According to a mean-field microkinetic model on rev-vdW-DF2 (worse than guessing on published processes), ABC-type thermal ALD of Pt on Pt(111) (A = Pt(acac)2, B = NH₃, C = H₂) (doses: 10 Pa for 2 s then 100 Pa for 10 s then 100 Pa for 10 s, with 5 s purges, acac: acetylacetonate) (remark: this model missed its lab check; the model has no sink for the precursor's carbon, so any that stays limits growth; self-limited growth, with solid C favoured) has a net number of Pt atoms deposited per unit area per cycle at 100 °C of 0.65 atoms/nm².